Calculated properties

CH$_{3}$C(CH$_{2}$)CH$_{3}$* → CH$_{3}$C(CH$_{2}$)CH$_{2}$* + H* on Ru(10$\bar{1}$1) by harmonic transition-state theory on RPBE//rev-vdW-DF2 => log10(k$_{f}$/s⁻¹) at 200 °C 10.0, log10(k$_{f}$/s⁻¹) at 300 °C 10.5, log10(k$_{f}$/s⁻¹) at 400 °C 10.8, log10 of the backward rate constant in site⁻¹ s⁻¹ at 300 °C and unit coverages 6.0, log10 of the reactive sticking probability at 300 °C -3.8